{"compound": "ordered InAs0.5Sb0.5", "space_group": "I-42d", "system": "arsenic-site sulfur, 1/8 substitution", "method": "r²SCAN", "substitution energy E_sub [eV]": 0.07}
{"compound": "Ni3In4", "space_group": "C2/m", "system": "(1 1 0) slab, t_film = 3.9 Å", "method": "r²SCAN+rVV10", "remark": "doubtful", "DOS near EF (about ±0.2 eV) [states/eV per atom]": 0.581}
{"compound": "ordered SnS1.5Se0.5", "space_group": "Cm", "method": "rev-vdW-DF2", "calculated maximum bandgap in the neighbourhood of the Fermi energy [eV]": 0.901, "calculated electronic gap between occupied and empty levels [eV]": 0.901}
{"compound": "Co2ZnSn4", "space_group": "R-3m", "system": "neutral antisite zinc on the tin sublattice (9-fold site), 28-atom supercell, elemental reference states", "method": "r²SCAN", "energy of formation [eV]": 0.59}
{"compound": "IrAl3", "space_group": "Pnma", "system": "(1 1 0) slab, t_film = 7.8 Å", "method": "LDA", "remark": "doubtful: it includes the strain energy of another functional's geometry", "specific surface energy [J m⁻²]": 1.65}
{"compound": "Li2FeAlO4", "space_group": "Pmn21", "method": "GGA-PBEsol", "maximum atom-resolved spin moment [Bohr magnetons]": 3.887}
{"compound": "ScCo6Ge6", "space_group": "P6/mmm", "system": "(10-11) surface, 11.3 Å film", "method": "LDA", "calculated bandgap energy [eV]": 0.00}
{"compound": "ordered Ta0.5Nb0.5W", "space_group": "F-43m", "method": "SevenNet-l3i5 (machine-learned potential)", "shear modulus (VRH average) [GPa]": 41.91, "Young's modulus (Voigt–Reuss–Hill average) [GPa]": 118.9, "elastic tensor component C11 [GPa]": 301.5, "elastic tensor component C12 [GPa]": 213.2, "elastic tensor component C44 [GPa]": 40.46, "νH": 0.418}
{"compound": "ZnGaNO", "space_group": "Pmc21", "system": "(0 1 0) slab, t_film = 11.2 Å", "method": "LDA", "ionization potential (IP) [eV]": 6.06}
{"compound": "Al5B2N7", "space_group": "R3m", "method": "HSE", "calculated maximum bandgap in the neighbourhood of the Fermi energy [eV]": 3.828, "calculated electronic gap between occupied and empty levels [eV]": 3.828}
{"compound": "Ti5As2S", "space_group": "Pbam", "method": "PET-MAD-S 1.6 (machine-learned potential)", "shear modulus (VRH average) [GPa]": 73.19, "Young's modulus (Voigt–Reuss–Hill average) [GPa]": 186.3, "νH": 0.273, "isotropic aggregate VP [km s⁻¹]": 6.458, "shear sound speed (polycrystalline) [km s⁻¹]": 3.611, "elastic Debye temperature θD [K]": 479.2}
{"compound": "SrMgZnGe2", "space_group": "I-4m2", "system": "(1 0 0) slab, t_film = 10.9 Å", "method": "HSE", "remark": "doubtful: it includes the strain energy of another functional's geometry", "specific surface energy [J m⁻²]": 0.90}
{"compound": "Si5C3Sn2", "space_group": "Cm", "method": "r²SCAN", "remark": "doubtful: the gap is so narrow that the bands may be inverted", "reciprocal of the direction-averaged inverse hole effective mass [m₀]": 0.266}
{"compound": "Ga3PAs2", "space_group": "C2/m", "method": "r²SCAN", "remark": "doubtful: the k-mesh, or the interpolation on it, may be too coarse", "unit-cell edge length a [Å]": 6.448}
{"compound": "Ag12CuIn3", "space_group": "P4/mmm", "system": "neutral silver vacancy defect (site 4 of 5), 32-atom simulation cell", "method": "r²SCAN", "mean outward NN displacement Δr around the defect [Å]": -0.074, "largest host-atom relaxation distance [Å]": 0.241}
{"compound": "YAgSTe", "space_group": "C2/m", "method": "HSE", "calculated bandgap energy [eV]": 2.23}
{"compound": "Sn4RuP4", "space_group": "P1", "method": "PBEsol0", "calculated bandgap energy [eV]": 2.00}
{"compound": "La2PdZn", "space_group": "P21/m", "system": "(1 1 0) slab, t_film = 10.6 Å", "method": "BLYP", "E_vac − EF [eV]": 3.47}
{"compound": "HfZrVS6", "space_group": "R3", "method": "rVV10", "elastic tensor component C13 [GPa]": 14.27, "elastic tensor component C33 [GPa]": 46.04, "elastic tensor component C44 [GPa]": 10.16, "maximum atom-resolved spin moment [Bohr magnetons]": 1.052, "νH": 0.252}
{"compound": "ZrCoPt2", "space_group": "P4/mmm", "system": "neutral cobalt vacancy defect, 32-atom simulation cell", "method": "r²SCAN", "mean outward NN displacement Δr around the defect [Å]": 0.001, "largest host-atom relaxation distance [Å]": 0.065}
{"compound": "Ba3Ga2Ge2", "space_group": "Immm", "system": "(0 1 0) slab, t_film = 10.0 Å", "method": "r²SCAN", "specific surface energy [J m⁻²]": 0.81}
{"compound": "Tl2Cu2HfS4", "space_group": "C2/m", "system": "(0 1 0) slab, t_film = 7.4 Å", "method": "GGA-PBEsol", "electron affinity χ [eV]": 3.66}
{"compound": "Au2PdSn", "space_group": "I-4m2", "system": "(1 0 0) slab, t_film = 8.2 Å", "method": "r²SCAN", "remark": "doubtful", "DOS near EF (about ±0.2 eV) [states/eV per atom]": 0.446}
{"compound": "hexagonal perovskite Ba5Nb4O15", "system": "niobium-site rhenium (6-fold site), 1/4 substitution", "method": "r²SCAN", "remark": "doubtful", "maximum atom-resolved spin moment [Bohr magnetons]": 1.008}
{"compound": "MgHfTiAg", "space_group": "Cmm2", "method": "GGA-PBEsol", "DOS near EF (about ±0.4 eV) [states/eV per atom]": 0.691, "shear modulus (VRH average) [GPa]": 45.71, "Young's modulus (Voigt–Reuss–Hill average) [GPa]": 117.0, "νH": 0.279, "isotropic aggregate VP [km s⁻¹]": 4.348, "shear sound speed (polycrystalline) [km s⁻¹]": 2.406}
{"compound": "V2Ti2O7", "space_group": "P-1", "system": "(0 1 0) slab, t_film = 15.0 Å", "method": "SCAN+rVV10", "ionization potential (IP) [eV]": 5.65}
{"compound": "monoclinic Pt3Si", "system": "(0 1 0) slab, t_film = 11.7 Å", "method": "r²SCAN", "average nearest-neighbor distance [Å]": 2.360, "film thickness (nucleus to nucleus) [Å]": 11.14, "shortest interatomic distance [Å]": 2.296}
{"compound": "Be4CdTe5", "space_group": "I-4m2", "system": "(100) surface, 4.1 Å film", "method": "HISS+SOC", "calculated bandgap energy [eV]": 2.89}
{"compound": "NiWP2", "space_group": "P63/mmc", "system": "(10-10) surface, 14.4 Å film", "method": "r²SCAN+rVV10", "specific surface energy [J m⁻²]": 2.18}
{"compound": "Pd6Al5", "space_group": "Immm", "system": "(0 0 1) slab, t_film = 19.3 Å", "method": "v2-sregTM", "calculated bandgap energy [eV]": 0.00}
{"compound": "Y2PtTe", "space_group": "R-3m", "system": "(11-20) surface, 4.1 Å film", "method": "HSE", "ionization potential (IP) [eV]": 3.55}
{"compound": "Sc2Co3Si", "space_group": "P63/mmc", "system": "neutral scandium vacancy defect, 36-atom simulation cell", "method": "r²SCAN+rVV10", "DOS near EF (about ±0.4 eV) [states/eV per atom]": 1.016}